Crystal	Case	Theory	Remark	Negative-ion vertical detachment energy [eV]
gaseous BMe2(Me-amd)	name: (N,N'-dimethylacetamidinato)dimethylborane	ωB97M-V//ωB97X-D3(BJ)	not checked against measurements; the ion is at best metastable	0.49
gaseous Ti(OMe)4	name: tetramethoxotitanium	CCSD(T)//ωB97X-D3(BJ)	not checked against measurements; a large triples correction	1.07
gaseous Ru(CO)2(tBu-dad)	name: dicarbonyl(1,4-di-tert-butyl-1,4-diazabutadiene)ruthenium	r2SCAN-D4//ωB97X-D3(BJ)	not checked against measurements	1.91
gaseous CoH(cod)	name: (1,5-cyclooctadiene)hydridocobalt	ωB97M-V//ωB97X-D3(BJ)	not checked against measurements; spin-contaminated	0.72